formula & case & theory & remark & result \\
\hline
α-cristobalite SiO2(101) with 4.9 single silanols per nm² & band of the C-H stretch of CH bonded to two C and Ru (5 modes per cell) at the reacting site after the step O-H* + RuCp2 → O-Ru(C5H5)* + CpH, 1.6 nm² cell & r2SCAN+rVV10 & the product may have lower forms & average length of the stretching bonds 1.081 Å; Cartesian interatomic force constant along the bond 33.7 eV/Å² \\
Si(100)-(2×1) surface made up of H–Si–Si–OH dimers with all OH groups on one side of the row & band of the Si-O stretch of OH bonded to Si (2 modes per cell) at the reacting site before the step O-H* + Hf(NEtMe)4 → O-Hf(NEtMe)3* + HNEtMe, slab model with a cell area of 1.2 nm² & r2SCAN+rVV10 & - & average length of the stretching bonds 1.667 Å; Cartesian interatomic force constant along the bond 23.4 eV/Å² \\
NH$_{2}$/NH-terminated β-Si$_{3}$N$_{4}$(0001) (6.0 NH$_{2}$ nm⁻², 6.0 NH nm⁻²) & band of the antisymmetric Si-N stretch of NH bonded to two Si (mixed with the bend of NH bonded to two Si; one mode per cell) at the reacting site after the step N-H* + Hf(NMe2)4 → N-Hf(NMe2)3* + HNMe2, slab model with a cell area of 1.5 nm² & PBEsol & the product may have lower forms & average length of the stretching bonds 1.714 Å \\